DFT results

With DFT (r2SCAN), we obtain for Hf₂IrGa (space group P2₁/m) an elastic modulus c11 of 273 GPa, an elastic modulus c12 of 110 GPa, an elastic modulus c13 of 104 GPa, an elastic modulus c22 of 255 GPa, an elastic modulus c23 of 139 GPa and an elastic modulus c33 of 180 GPa.

Calculations on Fe₅Ni₄ (space group I4/mmm) with DFT (r2SCAN) (remark: metallic, and in good metals electrons carry most of the heat) yield an electronic thermal conductivity at room temperature from the Wiedemann–Franz law (PBEsol) of 240 W m-1 K-1, a B/G ratio of 3.16, a speed of longitudinal sound waves of 5.69 km s⁻¹, a transverse sound velocity of 2.69 km s⁻¹, an average sound velocity of 3.02 km s⁻¹, a Debye temperature θ_D of 401 K and a lower limit of lattice thermal conductivity of 1.2 W m-1 K-1.

Calculations on Y₃Rh₂Sn (space group P4/mmm) with DFT (r2SCAN) yield a free-carrier plasma frequency of 4.33 eV, an RMS Fermi velocity of 5.91 ×10⁵ m/s, a λ × ρ_0 of 16.5 ×10⁻¹⁶ Ω m², a lowest plasma frequency ω_p of 4.13 eV, a maximum Drude plasma frequency of 4.42 eV and a ρλ product along the best axis of 15.3 ×10⁻¹⁶ Ω m².

With hybrid DFT (HSE06), we obtain for TaNbO₅ (space group Cc) a computed band gap of 4.31 eV.

Calculations on Mg₃Al₁₄O₂₄ (space group Cm) with DFT (r2SCAN) yield a mean Mg Bader volume of 5.0 Å³, a mean Al Bader volume of 3.3 Å³ and a mean O Bader volume of 13.5 Å³.

With r2SCAN+rVV10, we obtain for Sn₅Sb₄Se (space group I4/mmm) an unscreened free-carrier plasma energy ħω_p of 6.74 eV, a smallest principal value of unscreened ħω_p of 6.15 eV, a lowest plasmon excitation energy of 14.95 eV, a plasmonic quality factor −ε_1/ε_2 at 633 nm of 0.95, a solar absorptivity of the opaque material of 21 % and a light transmittance τ_v of a 10 nm layer of 13 %.

Calculations on HoAu₃ (space group Pmmn) with DFT (r2SCAN) yield a volume-normalized absorption cross section of a small nanosphere in water (400–700 nm) of 25 μm²/μm³ and a volume-normalized absorption cross section of a small nanosphere in water (700–1350 nm) of 4.8 μm²/μm³.

With DFT (r2SCAN), we obtain for Y₂GaSn (space group P2₁/m) a free-carrier plasma frequency of 3.33 eV, an RMS Fermi velocity of 4.09 ×10⁵ m/s, a λ × ρ_0 of 19.2 ×10⁻¹⁶ Ω m², a lowest plasma frequency ω_p of 2.00 eV, a maximum Drude plasma frequency of 4.71 eV and a ρλ product along the best axis of 9.65 ×10⁻¹⁶ Ω m².

With DFT (r2SCAN), we obtain for Hf₆CuSb₂ (space group P-62m) an antimony 5p occupation number per atom of 3.6 and a Sb 5p-band center vs. E_F (occupied states) of -3.95 eV.

With DFT (r2SCAN), we obtain for Y₅RhAg₄ (space group P4/mmm) an ε_2^inter(0.5 eV) of 72, an ε_2^inter(0.75 eV) of 38, an ε_2^inter(1 eV) of 19, an ε_2^inter(1.25 eV) of 9.2, an ε_2^inter(1.5 eV) of 6.7 and an ε_2^inter(2 eV) of 6.3.

With r2SCAN shifted to the HSE06 gap, we obtain for Ca2InSbO6 (space group P21/c) a refractive index n (λ → ∞) of 1.91, an electronic part of the relative permittivity (ε_el) of 3.67, a refractive index at 589 nm of 1.95, a birefringence Δn at long wavelengths of 0.012, a birefringence at 589 nm of 0.012 and a reciprocal dispersive power of 35.

With DFT (r2SCAN), we obtain for Er₅S₇ (space group C2/m) an average Er Bader charge of 1.92 e and an average S Bader charge of -1.37 e.